{"compound": "CrMoO6", "space_group": "Pm", "method": "LDA+U", "remark": "doubtful: it relaxed to a cell whose proportions differ from the given one's by over 8%", "hole mass (harmonic mean over directions) [m_e]": 2.391, "energy of mixing from CrO3 and MoO3 in the Ama2 structure [meV/atom]": 2.400}
{"compound": "SrLiNaGeS4", "space_group": "I-4", "method": "LDA", "hole mass (harmonic mean over directions) [m_e]": 1.235}